Computed values

Formula  System  Theory  Work function [eV]  expt.
rutile VO2  (100) surface, 11.3 Å thick  DFT-LDA  6.03  VO2 (P21/c): work function = 4.81 eV